Within r2SCAN+rVV10, the reaction La-O + CH3OH → La-OCH3 + H-O of one molecule with one La-O bond in amorphous La2Si2O7 (at one 2.74 Å bond picked as typical, with the attacked La bonded to 7 O, and the leaving O to 4 La at angles of 94°, 105° and 133° to the bond, in the product) (remark: a learned potential made the glass; other bonds change too) is found to have a Bader charge on La at the site of attack of 2.21 e, a Bader charge q(O) of the leaving atom of -1.35 e, a Bader charge of the molecule-derived O of -1.26 e and a Bader charge on the transferred H atom of 0.63 e.